Calculated properties

Ca1 Ge1 Pt1 Si2 in I4mm was studied in HSE03, where its electronic DOS in a window of about ±0.2 eV centered on the Fermi energy equals 0.246 states/eV per atom.
Within MACE-MPA-0 (machine-learned potential), Cl6 Li1 Sr1 Tl1 in P312 is found to have an average volume per atom of 28.8 Å^3/atom.